Computed values

delta-WC, -1.5% (11-20) biaxial strain
functional: r²SCAN
computed energy band gap: 0.00 eV
expt.: unstrained WC (P-6m2): band gap = 0 eV (a metal, no gap)